compound, symmetry, case, theory, remark, isotropic ⁷³Ge hyperfine constant [MHz], ⁷³Ge axial hyperfine parameter b (defined by A∥ = a + 2b) [MHz]
diamond-cubic germanium, Fd-3m, "complex formed by a substitutional N impurity and a substitutional In impurity, at the measured lattice, charge -1, spin 1/2, about C3v symmetry, nucleus: Ge with 4 Ge at 2.45 to 2.48 Å, 4.21 Å from the atom with the most spin, mean of 6 alike", r²SCAN on HSE06 geometries, "the cell is far too small for this state; sensitive to the k-mesh; rough, as it's sensitive to the k-mesh; the isotropic part lacks core polarization", -21.6, -0.65